Crystal & System & Method & Remark & Mean ICOHP per Cl-Ga bond, added Cl with 1 Ga neighbors [eV] & Mean BO(Cl–Ga) by ICOBI, added Cl bonded to 1 Ga \\
\hline
initially bare amorphous InGaZnO4, after replacing 6.0 O per nm² by 2 Cl each & 1.16 nm² cell & r2SCAN+rVV10 & a rebuilt layer, which a real surface needn't reach; from a provisional projection; one patch of a glass that a learned potential made & -7.35 & 0.95 \\